crystal & space group & theory & remark & formation energy referenced to the Pm phases of HfZrSeO₅ and TiZrSeO₅ [meV per atom] \\
\hline
HfTiZr2Se2O10 & Cm & vdW-DF-C09 & doubtful: it includes the strain energy of another functional's geometry & -4.321 \\